{"compound": "Ga2Se2S", "space_group": "Imm2", "method": "HSE06", "theoretical Eg [eV]": 2.45}